DFT results

crystal  symmetry  system  functional  remark  highest optical phonon frequency at Γ [cm⁻¹]
TiTaHfRu3  P3m1  -  PET-MAD-S 1.6 (machine-learned potential)  without LO-TO splitting  230
TiFeCoSi  F-43m  +1.5% isotropic strain within the (001) plane  PBEsol  without LO-TO splitting  350